DFT (r2SCAN) gives Y$_{3}$Cu$_{2}$ [Cmmm] a first-step H$_{2}$ uptake by mass of 0.51 %.